Simulation summary

r²SCAN gives CuSbSe (Pbcn) a density of 5.90 g/cm³, an energy above competing phases of 7 meV/atom and a cohesive energy of 3.15 eV/atom.

r²SCAN predicts that La₅Ti₂O₁₂ (C2/m) has a density of 5.66 g/cm³, an energy above competing phases of 72 meV/atom, a cohesive energy of 6.84 eV/atom and a states at Fermi level of 0.42 per eV per atom.